Computed values

According to DFT-r2SCAN, the yttrium nickel phosphide YNi₂P₂ (I4/mmm) has a calculated electronic band gap of 0.00 eV.
According to DFT-HSE06, the potassium tantalum niobium oxide K₂TaNbO₆ (R3m) has a calculated electronic band gap of 3.58 eV. As measured, KTa0.5Nb0.5O3 (alloy) has a band gap of 3.6 eV.